Computed values

According to r2SCAN+rVV10 with HSE06 band edges, a rhombohedral KHoS2 (10-14)/cubic PbSe (110) heterostructure (remark: 4f levels left out) has a valence band lineup (KHoS2 measured from PbSe) of -1.27 eV. At the r2SCAN+rVV10 level, P63/mmc Tl(0001) on R-3m LaSb5O12(10-11) shows a minimum interfacial distance of 2.37 Å and an interface dipole of -1.05 eV.